Simulation summary

At the r2SCAN+rVV10 level, the reaction As-Se + H2 → As-H + H-Se of one molecule with one As-Se bond in amorphous As2Se3 (at one 2.52 Å bond picked for a low product, with the attacked As bonded to 3 Se, and the leaving Se to 2 As at an angle of 87° to the bond, at the transition state) (remark: a learned potential made the glass) shows an atoms-in-molecules (AIM) charge on the As undergoing attack of 0.60 e, a Bader charge on the leaving Se atom of -0.33 e, a net Bader charge on the reacting molecule's attacking H of -0.19 e and a transferred-H Bader charge of 0.08 e.